Simulation summary

tetragonal CaRu₂SiP (space group I4mm) was studied in r2SCAN meta-GGA, where its colour parameter L* equals 74, its CIELAB a* equals -4, its CIELAB yellow-blue coordinate b* equals 7 and its metric chroma C*_ab equals 8. Within HSE06 hybrid DFT, monoclinic lanthanum palladium fluoride LaPdF₇ (space group P2₁/c) is found to have a calculated E_gap of 4.32 eV. Within r2SCAN meta-GGA, Sc8CoNi2 (space group C2/m) is found to have a magnitude of the Ni quadrupole coupling constant of 11.0 MHz and a position of the highest-frequency peak in the nickel NQR spectrum of 5.98 MHz. CaZnF5 (space group C2/c) was studied in r2SCAN meta-GGA, where its Zn local moment equals 0.31 Bohr magnetons. Within r2SCAN meta-GGA, orthorhombic NbRuPd₂ intermetallic (space group Pmma) is found to have a mean Bader effective charge Q_B of Nb of 1.33 e, a mean Bader effective charge Q_B of Ru of -0.65 e and a mean Bader effective charge Q_B of Pd of -0.34 e. Within r²SCAN+rVV10 shifted to the HSE06 gap, monoclinic KTl₂BSe₃ (space group P2₁/m) is found to have an index of refraction at 37° to the a-axis for a wavelength of 589 nm of 2.74, a refractive index at 44° from [001] at a wavelength of 589 nm of 3.14 and a refractive index n along [010] at λ = 589 nm of 3.54. orthorhombic francium lithium arsenide FrLi₂As (space group Pmmn) was studied in r²SCAN+rVV10, where its hole mass along the a-axis equals 0.28 mₑ and its m_h* along b equals 0.83 mₑ. CuMg3Sn2S8 (space group Imm2) was studied in r2SCAN meta-GGA, where its heat of formation equals -0.92 eV per atom. IrSe2F (space group C2/m) was studied in r2SCAN meta-GGA, where its splitting of the top two valence bands equals 0.54 eV. Within HSE06 hybrid DFT, monoclinic YAg₂AsSe₄ (space group P2/m) is found to have a calculated E_gap of 0.32 eV. trigonal ZnIrAsO₆ (space group P3̄1c) was studied in r2SCAN meta-GGA, where its logarithmic derivative of the magnetic moment with respect to volume equals 0.31 and its bulk modulus B equals 147 GPa. hexagonal cesium chromium iodide Cs₃Cr₂I₉ (space group P6₃/mmc) was studied in r²SCAN+U+rVV10, where its principal EFG component V_zz at the Cr site equals -0.10 ×10²¹ V/m², its EFG asymmetry parameter η at the Cr site equals 0.24, its magnitude of the Cr quadrupole coupling constant equals 0.361 MHz and its position of the highest-frequency peak in the chromium NQR spectrum equals 0.182 MHz. Within r2SCAN meta-GGA, hexagonal Pd₆SiAs₂ (space group P6̄2m) is found to have an absorption cross section per unit volume of a small sphere in water from 400 to 700 nm of 15 μm²/μm³ and an absorption cross section per unit volume of a small sphere in water from 700 to 1350 nm of 5.0 μm²/μm³. monoclinic barium lanthanum silver sulfide BaLaAgS₃ (space group C2/m) was studied in r²SCAN+rVV10 shifted to the HSE06 gap, where its refractive index along a* (λ = 589 nm) equals 2.55, its RI at 589 nm (along c) equals 2.60 and its refractive index n along [010] at λ = 589 nm equals 2.64. FrBiSe2 (space group R-3m) was studied in r²SCAN+rVV10, where its heat of formation equals -0.88 eV per atom. BaPdV2O8 (space group P-3) was studied in r2SCAN meta-GGA, where its barium 5p occupation number per atom equals 5.9, its Ba 5p-band center vs. VBM (occupied states) equals -10.31 eV, its palladium 4d occupation number per atom equals 7.7, its Pd 4d-band center vs. VBM (occupied states) equals -3.62 eV, its vanadium 3d occupation number per atom equals 3.0 and its V 3d-band center vs. VBM (occupied states) equals -3.02 eV. Within r²SCAN+U+rVV10, Tutton salt (NH₄)₂Be₂NiF₈·6H₂O is found to have a Ni local moment of 1.73 Bohr magnetons. Within r²SCAN+U, rhombohedral magnesium iron tin oxide MgFe₂SnO₆ (space group R3) is found to have a bulk modulus of 188 GPa. monoclinic BiI₂Cl (space group C2/m) was studied in HSE06 hybrid DFT, where its calculated E_gap equals 2.86 eV. Li4RhSnO6 (space group C2) was studied in r2SCAN meta-GGA, where its principal EFG component V_zz at the Rh site equals -18.8 ×10²¹ V/m², its EFG asymmetry parameter η at the Rh site equals 0.01, its principal EFG component V_zz at the Sn site equals 4.12 ×10²¹ V/m² and its EFG asymmetry parameter η at the Sn site equals 0.08. CoPd6Cu (space group C2/m) was studied in r2SCAN meta-GGA, where its saturation magnetic polarisation J_s equals 0.38 T and its spin polarization at the Fermi level equals -60 %. monoclinic PbGe(PO₄)₂ (space group C2/m) was studied in r2SCAN meta-GGA, where its calculated minimum vertical band gap in the presence of SOC equals 4.46 eV. Within r2SCAN meta-GGA, orthorhombic Ca₂Ag₄Zn₅ intermetallic (space group Fmmm) is found to have an imaginary part of the interband dielectric function at 3 eV of 5.5 and an imaginary part of the interband dielectric function at 5 eV of 4.3. Within r2SCAN meta-GGA, Sr3In2 (space group C2/c) is found to have an energy width ΔE of the hyperbolic window of 0.00 eV and a mean interband ε″ (800–2500 nm) of 30.